BEEF-vdW run on S2 Se3 Sn5 in I4/mmm, #139 finished: volume = 28 Å³/atom
AM05 run on Cu1 Nb1 in P4/mmm, #123, on the lattice of NbPt finished: density of states within about 0.2 eV of the Fermi level = 0.966 states/eV per atom, mean Fermi velocity = 4.850 10⁵ m/s, Drude plasma energy (mean over directions) = 7.113 eV, Drude plasma energy (in the basal plane) = 7.865 eV, Drude plasma energy (along c) = 5.296 eV, resistivity times mean free path, ρλ (mean over directions) = 5.951 10⁻¹⁶ Ω m²